Computed values

[binary-encounter-Bethe (BEB) theory on G0W0 levels//ωB97X-D3(BJ)] gaseous InCl2(NEtMe), name: dichloro(ethylmethylamido)indium (remark: not checked against measurements): Maxwellian EII rate coefficient at kT_e = 2 eV = 5.2e-16 m³/s, Maxwellian EII rate coefficient at kT_e = 3 eV = 4.4e-15 m³/s, Maxwellian EII rate coefficient at kT_e = 5 eV = 2.9e-14 m³/s, Maxwellian EII rate coefficient at kT_e = 10 eV = 1.5e-13 m³/s
[binary-encounter-Bethe (BEB) theory on Hartree-Fock orbitals with an ωB97M-V threshold] gaseous Fe(OH)(Me-amd), name: (N,N'-dimethylacetamidinato)(hydroxo)iron (remark: not checked against measurements): Maxwellian EII rate coefficient at kT_e = 2 eV = 4.8e-16 m³/s, Maxwellian EII rate coefficient at kT_e = 3 eV = 3.4e-15 m³/s, Maxwellian EII rate coefficient at kT_e = 5 eV = 2.1e-14 m³/s
[binary-encounter-Bethe (BEB) theory on G0W0 levels//ωB97X-D3(BJ)] gaseous RhCl2Br, name: bromodichlororhodium (remark: not checked against measurements; a ground state's spin is unsure): Maxwellian EII rate coefficient at kT_e = 2 eV = 4.5e-16 m³/s, Maxwellian EII rate coefficient at kT_e = 3 eV = 3.8e-15 m³/s, Maxwellian EII rate coefficient at kT_e = 5 eV = 2.5e-14 m³/s, Maxwellian EII rate coefficient at kT_e = 10 eV = 1.2e-13 m³/s
[binary-encounter-Bethe (BEB) theory on G0W0 levels//ωB97X-D3(BJ)] gaseous InMe3(SMe2), name: (dimethyl sulfide)trimethylindium (remark: not checked against measurements): Maxwellian EII rate coefficient at kT_e = 2 eV = 9.1e-16 m³/s, Maxwellian EII rate coefficient at kT_e = 3 eV = 6.4e-15 m³/s, Maxwellian EII rate coefficient at kT_e = 5 eV = 3.8e-14 m³/s, Maxwellian EII rate coefficient at kT_e = 10 eV = 1.9e-13 m³/s
[binary-encounter-Bethe (BEB) theory on G0W0 levels//ωB97X-D3(BJ)] gaseous In(allyl)2, name: bis(allyl)indium (remark: not checked against measurements): Maxwellian EII rate coefficient at kT_e = 2 eV = 1.4e-15 m³/s, Maxwellian EII rate coefficient at kT_e = 3 eV = 7.8e-15 m³/s, Maxwellian EII rate coefficient at kT_e = 5 eV = 3.9e-14 m³/s, Maxwellian EII rate coefficient at kT_e = 10 eV = 1.7e-13 m³/s
[binary-encounter-Bethe (BEB) theory on G0W0 levels//ωB97X-D3(BJ)] gaseous TeCl(NHMe), name: chloro(methylamido)tellurium (remark: not checked against measurements): Maxwellian EII rate coefficient at kT_e = 2 eV = 7.5e-16 m³/s, Maxwellian EII rate coefficient at kT_e = 3 eV = 4.9e-15 m³/s, Maxwellian EII rate coefficient at kT_e = 5 eV = 2.6e-14 m³/s, Maxwellian EII rate coefficient at kT_e = 10 eV = 1.2e-13 m³/s
[binary-encounter-Bethe (BEB) theory on Hartree-Fock orbitals with an ωB97M-V threshold] gaseous Mo(vtms)(CO)5, name: pentacarbonyl(vinyltrimethylsilane)molybdenum (remark: not checked against measurements): Maxwellian EII rate coefficient at kT_e = 2 eV = 1.1e-15 m³/s, Maxwellian EII rate coefficient at kT_e = 3 eV = 7.1e-15 m³/s, Maxwellian EII rate coefficient at kT_e = 5 eV = 4.1e-14 m³/s, Maxwellian EII rate coefficient at kT_e = 10 eV = 2.1e-13 m³/s
[binary-encounter-Bethe (BEB) theory on G0W0 levels//ωB97X-D3(BJ)] gaseous NEt2, name: diethylaminyl radical (remark: not checked against measurements): Maxwellian EII rate coefficient at kT_e = 2 eV = 2.5e-16 m³/s, Maxwellian EII rate coefficient at kT_e = 3 eV = 2.3e-15 m³/s, Maxwellian EII rate coefficient at kT_e = 5 eV = 1.6e-14 m³/s, Maxwellian EII rate coefficient at kT_e = 10 eV = 9.1e-14 m³/s
[binary-encounter-Bethe (BEB) theory on Hartree-Fock orbitals with an ωB97M-V threshold] gaseous TiEt4, name: tetraethyltitanium (remark: not checked against measurements): Maxwellian EII rate coefficient at kT_e = 2 eV = 9.1e-16 m³/s, Maxwellian EII rate coefficient at kT_e = 3 eV = 6.3e-15 m³/s, Maxwellian EII rate coefficient at kT_e = 5 eV = 3.8e-14 m³/s, Maxwellian EII rate coefficient at kT_e = 10 eV = 1.9e-13 m³/s
[binary-encounter-Bethe (BEB) theory on G0W0 levels//ωB97X-D3(BJ)] gaseous PEt3, name: triethylphosphine (remark: not checked against measurements): Maxwellian EII rate coefficient at kT_e = 2 eV = 7e-16 m³/s, Maxwellian EII rate coefficient at kT_e = 3 eV = 5.1e-15 m³/s, Maxwellian EII rate coefficient at kT_e = 5 eV = 3.2e-14 m³/s, Maxwellian EII rate coefficient at kT_e = 10 eV = 1.6e-13 m³/s
[binary-encounter-Bethe (BEB) theory on G0W0 levels//ωB97X-D3(BJ)] gaseous TiCpCl, name: chloro(cyclopentadienyl)titanium (remark: not checked against measurements): Maxwellian EII rate coefficient at kT_e = 2 eV = 9e-16 m³/s, Maxwellian EII rate coefficient at kT_e = 3 eV = 5.8e-15 m³/s, Maxwellian EII rate coefficient at kT_e = 5 eV = 3.2e-14 m³/s, Maxwellian EII rate coefficient at kT_e = 10 eV = 1.5e-13 m³/s
[binary-encounter-Bethe (BEB) theory on G0W0 levels//ωB97X-D3(BJ)] gaseous MoSF2, name: difluorosulfidomolybdenum (remark: not checked against measurements): Maxwellian EII rate coefficient at kT_e = 2 eV = 2.4e-16 m³/s, Maxwellian EII rate coefficient at kT_e = 3 eV = 2e-15 m³/s, Maxwellian EII rate coefficient at kT_e = 5 eV = 1.4e-14 m³/s, Maxwellian EII rate coefficient at kT_e = 10 eV = 7.1e-14 m³/s